Computed values

When K4OsO6 [#167] is calculated with HSE06 hybrid DFT, the calculated Eg is 2.8 eV.